pre-reactive complex in the gas-phase reaction of C6H5NH2 with Si(OH)(OSiH3)3 to give H2O and Si(OSiH3)3(NHC6H5), singlet; second reactant: a molecular model of a lone silanol; surface modeled: silica | ωB97X-D3(BJ) | entropy at 298 K and 1 bar relative to the separated reactants -194.2 J/(mol K) | total Hirshfeld charge on the first reactant's atoms 0.10 e
the product complex of the gas-phase silylation Cu(Me-amd) + Si2H6 → Cu(SiH3) + SiH3N(C(CH3)(NCH3))(CH3), singlet; Me-amd: N,N'-dimethylacetamidinate | ωB97X-D3(BJ) | entropy at 298 K and 1 bar relative to the separated reactants -165.3 J/(mol K) | Cu-Si distance (additional bond between the two reactants) 2.70 Å | Cu-Si Mayer bond order (additional bond between the two reactants) 0.14 | total Hirshfeld charge on the first reactant's atoms 0.26 e